Calculated properties

diamond cubic Si, Ru at an interstitial site, charge 0, spin 1, about Td symmetry, nucleus: Ru with 10 Si at 2.43 to 2.74 Å, part of the defect and with the most spin by DD-PBE0 on HSE06 geometries -> ∫(ρ↑ − ρ↓) dV over the atom's Voronoi cell 0.932 electrons